crystal & symmetry & functional & result \\
\hline
CuBaSb & #194 & r2SCAN & magnetic moment per atom 0.00 μB/atom \\
MnH3AsO6 & #173 & r2SCAN+rVV10 & mean atomic volume 8.7 Å3/atom \\